First-principles data

Crystal; Case; Theory; Remark; Shortest bond from adsorbate Ta to surface O [Å]; Shortest bond from adsorbate N to surface Ga [Å]; Shortest hydrogen bond (O-H···N, from the surface's H to the acceptor) [Å]; Largest change in Ta-N bond length on adsorption [Å]; Largest change in C-N bond length on adsorption [Å]; Largest change in C-H bond length on adsorption [Å]
Ta(NMe2)5 adsorbed on amorphous InGaZnO4 with 6.9 OH per nm²; molecularly adsorbed at 0.86 per nm²; r²SCAN+rVV10; "one small patch, and a learned potential made the glass; the surface is metastable, as it has a lower form; at best metastable, as a reacted form is lower in r2SCAN+rVV10"; 2.11; 2.04; 1.98; 0.305; 0.028; -0.011